First-principles data

Crystal; System; Method; Remark; C_Q (e²qQ/h) of ¹¹⁵In [MHz]; Asymmetry parameter of the nuclear quadrupole interaction
low-density amorphous InGaZnO4 (4.75 g/cm³); "In atom (with a share of the trapped electrons; neighbours O at 2.17, 2.30 and 2.51 Å; nearest metal Zn at 3.14 Å; 3.22 Å from the defect) at an O vacancy holding one H (charge -1; as H on metal; the missing O was bonded to 2 In, 1 Ga and 1 Zn; nearest metals Zn at 2.1 Å, Ga at 2.2 Å, In at 2.6 Å, Ga at 3.2 Å and In at 3.2 Å)"; LAK on r2SCAN geometries; "such values missed their lab check, which had only other elements; a learned potential made the glass; it may ionize in a larger cell; metals trap two of the electrons, and in HSE06 such forms are almost never as stable as charge +1; includes a lasting rearrangement of the glass"; -256; 0.65